DFT results

amorphous In-Ga-Zn-O (In:Ga:Zn = 2:1:3), In atom (bonded to 5 O; 3.00 Å from the defect) at interstitial H (charge -1; as a hydroxyl; nearest metals Zn at 2.6 Å, Zn at 2.6 Å, In at 2.6 Å, In at 2.8 Å and In at 2.8 Å) by r2SCAN meta-GGA (remark: such values missed their lab check, which had only other elements; a learned potential made the glass; it may ionize in a larger cell; metals trap two of the electrons, and in HSE06 such forms are almost never as stable as charge +1; includes a lasting rearrangement of the glass; the sign means little, as η is near 1) → quadrupole coupling constant C_Q of ¹¹⁵In 300 MHz, quadrupole asymmetry parameter η 0.90
the reaction SiHI3* → SiHI2* + I* on Ni-terminated δ-Ni2Si(100) (axes b < a < c) precovered with 2.9 PF3 per nm², 1.05 nm² cell by harmonic transition-state theory on RPBE//rev-vdW-DF2 (remark: the layer rearranges into a higher form than its reference, and a lower one may exist) → base-10 logarithm of the per-site reverse rate constant in s⁻¹ at 300 °C and unit coverages 2.2, log10 of the reactive sticking coefficient at 300 °C, neglecting site blocking by the layer -6.0